| compound | symmetry | system | theory | remark | result |
|---|---|---|---|---|---|
| (01-15)-oriented ScZr2N2 surface | R-3m, #166 | - | RPBE | - | adsorption energy of N by RPBE -2.45 eV |
| (10-10)-oriented Ba2Zn6Ge3 surface | P-62m, #189 | - | RPBE | - | adsorption energy of N by RPBE 0.36 eV |
| C54 TiGe2 | Fddd | (131) surface | RPBE | - | adsorption energy of N by RPBE -0.76 eV |
| Fe3Ga4Si | P-1 | (100) surface, slab: large | RPBE | - | adsorption energy of N by RPBE 0.32 eV; adsorption energy of O by RPBE -0.26 eV; adsorption energy of N less that of O by RPBE 0.583 eV |
| (10-12)-oriented hexagonal Laves phase PrOs2 surface | - | slab: large | RPBE | - | adsorption energy of N by RPBE -1.97 eV; adsorption energy of O by RPBE -1.48 eV; adsorption energy of N less that of O by RPBE -0.49 eV |
| (001)-oriented MnNi2 surface | I41/amd, #141 | slab: large | RPBE | - | adsorption energy of N by RPBE -0.82 eV |
| Ta6Nb | R-3, #148 | - | RPBE | −2.69 eV on another face | adsorption energy of N by RPBE -2.45 eV |
| (103)-oriented ZrCu5B2 surface | Immm, #71 | - | RPBE | - | adsorption energy of N by RPBE -1.40 eV |
| (100)-oriented Ho4SnSe3 surface | I4/mmm, #139 | - | RPBE | - | adsorption energy of N by RPBE 0.04 eV |
| Y3RhGa3 | Cmcm, #63 | - | RPBE | −1.22 eV and −2.13 eV on other faces | adsorption energy of N by RPBE -1.42 eV |
| (10-10)-oriented U2PtAl3 surface | P63/mmc, #194 | - | RPBE | - | adsorption energy of N by RPBE -1.60 eV |
| Ba2NbO4 | I4/mmm | (001) surface | RPBE | - | adsorption energy of N by RPBE 2.29 eV |
| Ba4Ag3In | Pm, #6 | - | RPBE | relaxed again to a volume 8% larger than its try's | adsorption energy of N by RPBE -0.11 eV |
| (10-10)-oriented InZr3N2 surface | P63/mmc, #194 | - | RPBE | - | adsorption energy of N by RPBE -1.23 eV |
| (010)-oriented TiAlSi surface | Cmcm, #63 | - | RPBE | - | adsorption energy of N by RPBE -0.40 eV |
| (110)-oriented Ni2TiGe surface | Fm-3m, #225 | - | RPBE | - | adsorption energy of N by RPBE -1.84 eV |
| (10-13)-oriented Mn2Fe3Al4 surface | P-3m1, #164 | - | RPBE | - | adsorption energy of N by RPBE -0.59 eV |
| (11-21)-oriented SmAgSi surface | P-62m, #189 | - | RPBE | - | adsorption energy of N by RPBE -0.79 eV |
| MgZr3C2 | P63/mmc | (0001) surface | RPBE | - | adsorption energy of N by RPBE -2.38 eV |
| (001)-oriented low-temperature Mn4Al11 surface | - | - | RPBE | - | adsorption energy of N by RPBE -0.97 eV |
| (110)-oriented Tb5Zn4In surface | P4/mmm, #123 | - | RPBE | - | adsorption energy of N by RPBE -0.95 eV |
| (100)-oriented Ti6PtZn surface | Pm-3, #200 | - | RPBE | - | adsorption energy of N by RPBE -2.64 eV |
| (100)-oriented Ba4ZnO surface | Cmcm, #63 | - | RPBE | - | adsorption energy of N by RPBE -1.01 eV |
| Ru2Ir | I4/mmm | (103) surface | RPBE | - | adsorption energy of N by RPBE -0.96 eV |